Computed values

| compound | system | method | remark | shortest bond length Si-H [Å] | longest bond length Si-H [Å] | bond length Si-Cl [Å] | shortest bond length Si-Cu (to the surface) [Å] | longest bond length Si-Cu (to the surface) [Å] | height above the adsorbate-free surface's top heavy atom [Å] |
|---|---|---|---|---|---|---|---|---|---|
| bare Cu(111) | Si atom (in ClH2Si; bonded to 2 H and Cl, and to 3 Cu of the surface) of reacted SiH3Cl (split into ClH2Si (on Cu) and H (on Cu)), coverage 1.14 per nm² | r2SCAN+rVV10 | other products may be lower | 1.48 | 1.60 | 2.12 | 2.27 | 2.76 | 1.9 |